Computed values

crystal & space group & system & theory & density of states within about 0.2 eV of the Fermi energy [states/eV per atom] & average Fermi velocity [10⁵ m/s] \\
\hline
TiNbN2 & P4/mmm, #123 & biaxial ε∥ = -2%, (100) plane & WC & 0.429 & 8.142 \\